Crystal; Symmetry; System; Functional; Remark; Result; lab value
orthorhombic ordered HfAl₂.₅Ga₀.₅; C222, #21; -; HSE06 hybrid DFT; -; average DOS within approximately ±0.4 eV of the Fermi level 0.254 states/eV per atom; -
trigonal Hf₂ZrS₄Se₂; P3̄m1, #164; -; HSE06+D3(BJ); -; "calculated maximum bandgap in the neighbourhood of the Fermi energy 0.775 eV; calculated E_gap (HOMO-LUMO) 0.775 eV"; -
trigonal ordered Hf₀.₈Ti₀.₂S₂; P3̄m1, #164; neutral v_S (site 2 of 5), simulation box of 45 atoms; r2SCAN+D3(BJ)-ATM; -; "total magnetization of the cell 1.976 μ_B; maximum local spin moment 0.537 μ_B"; -
HP-clinoenstatite magnesium metasilicate; -; Sb_Si, substituted fraction x = 1/12; PBEsol+D3; -; "calculated maximum bandgap in the neighbourhood of the Fermi energy 2.468 eV; calculated E_gap (HOMO-LUMO) 0.471 eV"; undoped MgSiO3 (enstatite, Pbca): band gap 8.8 eV (300 K, normal-incidence specular reflectance)
orthorhombic ordered Cd₀.₅Zn₀.₅S₀.₇₅Se₀.₂₅; Fmm2, #42; -; r2SCAN meta-GGA; -; enthalpy of formation -0.9 eV atom⁻¹; -
CuInCr4S8; F-43m; Sn substituting for Cr, 1 in 8; DFT (PBEsol); -; "average DOS within approximately ±0.4 eV of the Fermi level 0.139 states/eV per atom; near-EF spin polarization -31.74 %; total magnetization of the cell 20 μ_B; maximum local spin moment 2.747 μ_B"; -
Ni (nickel); -; (111) surface plane, film 6.0 angstroms in thickness; r2SCAN meta-GGA; -; magnetic moment 0.8 Bohr magnetons per atom; -
cubic YB₆ (yttrium hexaboride); Pm3̄m, #221; K_Y, substituted fraction x = 1/4; rev-vdW-DF2; doubtful: it includes the strain energy of another functional's geometry; substitution energy 1.2 eV; -
tetragonal RhCoNiAl₃; P4mm, #99; Pt_Rh, substituted fraction x = 1/4; r2SCAN meta-GGA; -; "average DOS within approximately ±0.4 eV of the Fermi level 0.321 states/eV per atom; near-EF spin polarization 10.69 %; maximum local spin moment 0.894 μ_B"; -
orthorhombic PtSnS(100) surface; Pca2₁, #29; film 6.1 angstroms in thickness; HSE06 hybrid DFT; -; electron affinity (EA) 4.4 eV; -
tetragonal scheelite bismuth vanadate; -; Pt_V, substituted fraction x = 1/4; vdW-DF-cx; doubtful: it includes the strain energy of another functional's geometry; substitution energy 10.1 eV; -
tetragonal Nb₃Si₂; P4/mbm, #127; Mn_Nb (6-fold site), substituted fraction x = 1/18; HSE06 hybrid DFT; -; "average DOS within approximately ±0.4 eV of the Fermi level 0.391 states/eV per atom; near-EF spin polarization -1.72 %; total magnetization of the cell 4.539 μ_B; maximum local spin moment 3.968 μ_B"; -
orthorhombic Ti₅VN₃; Cmmm, #65; Ta_V, substituted fraction x = 1/4; HSE06 hybrid DFT; doubtful: a missing or small moment may come from starting with too little spin, or none; average DOS within approximately ±0.4 eV of the Fermi level 0.383 states/eV per atom; -
TaWMo2Ge4Si4; Imm2; -; BLYP; doubtful: it includes the strain energy of another functional's geometry; enthalpy of formation 0.1 eV atom⁻¹; -
orthorhombic Ag₃PS₄ (silver thiophosphate); Pmn2₁, #31; vanadium replacing P, substituted fraction x = 1/4; SevenNet-0 (machine-learned potential); -; substitution energy -1.5 eV; -
cubic Ba₂TiTaO₆; Fm3̄m, #225; W_Ta, substituted fraction x = 1/4; HSE06 hybrid DFT; -; average DOS within approximately ±0.4 eV of the Fermi level 0.204 states/eV per atom; -